DFT results

At the r2SCAN0 level, Sr5PbSe6 (space group P-31m) shows a volume per atom of 30.8 Å3/atom.

According to MACE-MPA-0 (machine-learned potential), NiIn5 (space group I4/mcm) (remark: without LO-TO splitting) has a highest optical phonon frequency at Γ of 164 cm^-1.

According to DFT-r2SCAN, Ge$_{2}$IrY (space group Cmcm) (at 3 GPa) has a cell length a of 4.112 Å, a b-axis lattice constant of 16.85 Å, a lattice constant c of 4.364 Å, a crystal density of 9.366 g/cm^3, an average distance from each atom to its closest neighbor of 2.571 Å and a smallest first-neighbour distance of yttrium of 3.103 Å.

At the DFT-HSE06 level, AlAs$_{4}$Ga$_{4}$P (space group R3m) shows a computed band gap E$_{g}$ of 1.74 eV.

According to r2SCAN+D3(BJ), N$_{2}$S$_{7}$ (space group P$\bar{1}$) has a ΔH$_{f}$ of 0.25 eV per atom.

According to PBEsol+SOC, Cu$_{5}$MnSb (space group P4/mmm) has a density of states within about 0.2 eV of the Fermi energy of 0.450 states/eV per atom, a max. atomic spin moment m$_{s}$ of 3.567 μ_B and a maximum absolute site-resolved orbital moment m$_{orb}$ of 0.010 μ_B.

According to GLLB-SC, C$_{4}$H$_{8}$N$_{2}$O$_{4}$ (space group C2/m) (+2.4% shear strain between [100] and [010]) (remark: doubtful) has a conduction-band effective mass of 2.23 mₑ.

At the DFT-HSE06 level, Be3Zn3S4Te2 (space group P3m1) (-0.75% biaxial strain in the (0001) plane) shows a computed band gap E$_{g}$ of 2.35 eV.

According to DFT (LDA), CuO$_{4}$SnZn$_{2}$ (space group Imm2) (at 8 GPa) has a density of states within about 0.2 eV of the Fermi energy of 0.421 states/eV per atom.

At the DFT-PBEsol level, MgCd2Zn3Te6 (space group Cm) shows a conduction-band effective mass of 0.09 mₑ.

At the PET-MAD-S 1.6 (machine-learned potential) level, AlInS$_{3}$ (space group P6$_{3}$/mmc) (+2% biaxial strain in the (10-10) plane) shows a strain energy of 5.871 meV per atom and an average in-plane stress (tensile positive) of 2.226 GPa.

According to HSE06+D3(BJ), C$_{6}$H$_{12}$S$_{2}$ (space group P$\bar{1}$) (remark: doubtful) has a conduction-band effective mass of 3.35 mₑ.

At the PBEsol+D3 level, K2NiF4-type Ca2GeO4 (space group I4/mmm) (-0.75% biaxial strain in the (100) plane) shows a harmonic mean of the directional hole effective masses of 1.224 mₑ.

At the DFT-HSE06 level, CK$_{2}$N$_{2}$ (space group I4/mmm) shows a computed minimum direct band gap of 3.216 eV.

At the DFT-r2SCAN level, InPd$_{7}$ (space group I4/mmm) (-1.5% uniaxial strain along [001]) shows a mean lateral strain ε$_{lat}$ of 0.666 %.

According to DFT-PBEsol, AlIn$_{3}$Sb$_{4}$ (space group R$\bar{3}$m) has a ΔH$_{f}$ of 0.01 eV per atom.

At the r2SCAN+D3(BJ) level, Ag$_{2}$Cl$_{6}$Te (space group R$\bar{3}$) (R3 order with 67% unlike pairs) shows a crystal density of 4.112 g/cm^3 and an average distance from each atom to its closest neighbor of 2.579 Å.

At the PET-OMat-S (machine-learned potential) level, AgIrNiRh (space group Cmm2) (remark: without LO-TO splitting) shows a highest optical phonon frequency at Γ of 257 cm^-1.

At the DFT-PBEsol level, Fe5RhPd2 (space group I4/mmm) shows a density of states within about 0.2 eV of the Fermi energy of 1.081 states/eV per atom, a spin polarisation in the vicinity of the Fermi level of -53.13 % and a max. atomic spin moment m$_{s}$ of 2.853 μ_B.

According to DFT-r2SCAN, BaKMo$_{6}$S$_{6}$ (space group P$\bar{6}$) has a density of states within about 0.4 eV of the Fermi energy of 0.334 states/eV per atom.

According to DFT-r2SCAN, Ti3Nb3Pb2 (space group R32) has a crystal density of 9.217 g/cm^3, an average distance from each atom to its closest neighbor of 2.732 Å, a cell length a of 7.515 Å, a lattice constant c of 9.245 Å and an average distance from the Pb site to its 12 nearest neighbors of 2.978 Å.

At the DFT (LDA) level, Co$_{5}$Fe$_{7}$Pt$_{2}$ (space group P4/mmm) shows a density of states within about 0.4 eV of the Fermi energy of 1.013 states/eV per atom, a spin polarisation in the vicinity of the Fermi level of -48.20 % and a max. atomic spin moment m$_{s}$ of 2.682 μ_B.

At the G0W0+BSE level, F$_{6}$TiZn (space group Fm$\bar{3}$m) (at 12 GPa) shows a lowest direct exciton binding energy of 2.163 eV, a first bright exciton energy E$_{X}$ of 6.628 eV and a BSE refractive index at 589 nm of 1.537.

At the rSCAN level, AuInSTe (space group R3m) shows a ΔH$_{f}$ of -0.27 eV per atom.

According to DFT-PBEsol, Al$_{4}$In$_{2}$N$_{3}$P$_{3}$ (space group Cm) (remark: doubtful) has a density of states within about 0.4 eV of the Fermi energy of 0.041 states/eV per atom.

At the DFT-r2SCAN level, Al$_{3}$NiRu$_{2}$ (space group P4/mmm) shows a crystal density of 7.376 g/cm^3, an average distance from each atom to its closest neighbor of 2.543 Å, a cell length a of 2.976 Å, a lattice constant c of 8.690 Å and an average distance from the Ru site to its 8 nearest neighbors of 2.561 Å.

According to DFT-HSE06, CuF$_{6}$Li$_{3}$ (space group R3) (remark: doubtful: the cells may be in different spin or electronic states, so their differences needn't come from the stated change) has a computed band gap E$_{g}$ of 4.00 eV.

At the DFT-HSE06 level, NbNi5 (space group C2/m) shows a computed band gap E$_{g}$ of 0.00 eV.

At the r2SCAN+D3(BJ) level, W2MoS4Te2 (space group Cm) shows a harmonic mean of the directional hole effective masses of 0.838 mₑ.

According to PET-OMAD-S (machine-learned potential), BaCu$_{2}$Si (space group P6$_{3}$/mmc) has a ΔH$_{f}$ of -0.26 eV per atom.

At the TASK level, Pb$_{3}$Se$_{2}$Sn$_{2}$Te$_{3}$ (space group C2/m) shows a harmonic mean of the directional hole effective masses of 0.095 mₑ.

At the SevenNet-0 (machine-learned potential) level, Cu$_{15}$Ir (space group P$\bar{6}$m2) shows a ΔH$_{f}$ of 0.03 eV per atom.